{"compound": "amorphous InGaZnO₄ quenched at 270 K/ps", "system": "In atom (bonded to 5 O and 1 H; to 5 O without the defect; 1.98 Å from the defect) at interstitial H (charge -1; as H on metal; nearest metals Zn at 1.7 Å, In at 2.0 Å, Zn at 2.1 Å, Ga at 2.7 Å and Ga at 3.4 Å)", "method": "r2SCAN meta-GGA", "remark": "not checked against measurements; a learned potential made the glass; usually not the lowest form at this charge; without the cell's charged background, about 0.2 eV higher per unit of positive charge; with the core hole its sign may differ", "initial-state In 1s binding-energy shift (relative to its element's mean in the defect-free film) [eV]": -0.08, "initial-state In 1s binding-energy shift (relative to the same atom without the defect) [eV]": 0.22}